gas-phase dissociative ionization e⁻ + TaCl4(SMe) → TaCl3(SMe)⁺ + Cl + 2 e⁻ / CCSD(T)//ωB97X-D3(BJ) (remark: not checked against measurements) / thermochemical threshold energy at 0 K 10.55 eV
Fe monomer at a close-packed step on W(110) / GGA-PBEsol (remark: the same calculation in r2SCAN+rVV10 missed its lab check on metal adatoms) / adsorption energy at the step's foot, from the free atom (negative if bound) -5.632 eV